Task: estimate the DFT-PBEsol result for CaMgSi (Pnma) (-2.25% biaxial strain in the (001) plane).
Answer: energy difference ΔE with respect to the unstrained lattice 8.682 meV atom⁻¹ and mean in-plane stress (negative in compression) -2.785 GPa

Task: estimate the SevenNet-0 (machine-learned potential) result for Hf2Ti3MoN6 (Cm, No. 8).
Answer: formation enthalpy -1.53 eV/atom

Q: What does DFT-r2SCAN give for PbMgS2 (R-3m, No. 166) (remark: doubtful: it includes the strain energy of another functional's geometry)?
A: The formation enthalpy is -1.12 eV/atom.

Task: estimate the DFT (LDA) result for Sc2MnS4Cl2 (I4/mmm, No. 139) (+1.5% shear strain between [110] and [001]).
Answer: DOS near E_F (about ±0.2 eV) 0.512 states/eV per atom, maximum local spin moment 3.641 μB, energy difference ΔE with respect to the unstrained lattice -6.436 meV atom⁻¹ and τ -0.155 GPa